DFT results

r²SCAN gives VNi5 (C2/m) a computed E_gap of 0.00 eV. r2SCAN shifted to the HSE06 gap predicts that RbK2YbV2O8 (P-3m1) has a direct optical absorption onset E_onset at 1 μm⁻¹ of 4.85 eV, a computed optical absorption onset relative to Eg of 0.04 eV, a direct optical absorption onset E_onset at 10 μm⁻¹ of 5.22 eV, an α_direct at λ = 589 nm of 0.00 per μm and an ideal solar conversion efficiency of a 0.5 micron thick PV cell without phonon-assisted absorption of 0.0 %. r²SCAN gives Na4PbF6 (Cmcm) an E above hull of 30 meV/atom, a cohesive energy of 3.94 eV/atom, a calculated density of 4.63 g/cm^3 and a formation enthalpy with spin-orbit coupling of -2.780 eV/atom. r²SCAN predicts that Ag₂MnS₄Sr (I4̄2m) has a volume of 21.7 Å³ per atom.